Calculated properties

[Mn(HPO₄)(H₂O)₅] in aqueous solution, octahedral, sextet, ligand bound by 1 phosphoryl O, protonated at phosphoryl O; ligand, in any protonation state: phosphate
functional: ωB97M-V/SMD//B3LYP-D4 with no outer waters
Wiberg bond order from Mn to the ligand's phosphoryl O: 0.23
lowest Wiberg bond order from Mn to water: 0.14
highest Wiberg bond order from Mn to water: 0.15